r2SCAN meta-GGA predicts that the dilute limit of Sn doping in Cr<sub>3</sub>B<sub>4</sub> (space group Immm, #71) (remark: it replaces Cr; with a chemical potential of -0.64 eV for the replaced atom) has an impurity solution energy relative to its pure element of 4.00 eV.
r²SCAN with HSE06 band edges gives F on O's site in BaSi(PO4)2 (space group C2/m) (site 4i at 0.32 0 0.88, in the growth that favours it most) (remark: further charges may be stable) a defect formation energy of the +1 charge state for E<sub>F</sub> at the valence band edge of -2.40 eV, a defect formation energy of the 0 charge state for E<sub>F</sub> at the valence band edge of 2.52 eV and a defect formation energy of the -1 charge state for E<sub>F</sub> at the valence band edge of 5.99 eV.